First-principles data

[DFT-r2SCAN] SnSiO4 (space group P2221): E_f = -2.18 eV/atom
[optB88-vdW] BaSn2F6 (barium tin fluoride) (space group Immm): E_f = -3.04 eV/atom
[DFT-HSE06] ZrSi2Ge3 (space group P3m1): E_f = 0.21 eV/atom
[r2SCAN+SOC] ScSb3S6 (space group R-3) (remark: doubtful: it includes the strain energy of another functional's geometry): E_f = -0.73 eV/atom
[RPA@r2SCAN] TiWSi (titanium tungsten silicide) (space group I4mm) (remark: doubtful: it includes the strain energy of another functional's geometry): E_f = -0.27 eV/atom
[DFT-r2SCAN] CaZn3W4O16 (calcium zinc tungsten oxide) (space group P2): E_f = -2.30 eV/atom
[AM05] In3AsS3 (space group Cm): E_f = -0.42 eV/atom
[DFT (LDA)] CaPtNiSi2 (space group I-4m2): E_f = -0.86 eV/atom
[mBEEF] intermetallic TaNbW6 (space group P4/mmm): E_f = -0.09 eV/atom
[r2SCAN+rVV10] BiSnSbTe4 (space group R3m): E_f = -0.22 eV/atom
[DFT (LDA)] Sn2Hg2ZnS5 (tin mercury zinc sulfide) (space group R3m) (remark: doubtful: it includes the strain energy of another functional's geometry): E_f = -0.29 eV/atom
[PBEsol+D3] intermetallic Ca3Mg3Ga2 (space group P-62m) (remark: doubtful: it includes the strain energy of another functional's geometry): E_f = -0.24 eV/atom
[vdW-DF3-opt2] Sn7Ge (space group I-42m): E_f = 0.03 eV/atom
[rev-vdW-DF2] PbCd2Se2S (space group Cm): E_f = -0.51 eV/atom
[SCAN+rVV10] Ba2SrSeO6 (space group Fm-3m): E_f = -2.46 eV/atom
[SCAN+rVV10] Mg3S2Se (space group Cc): E_f = -1.60 eV/atom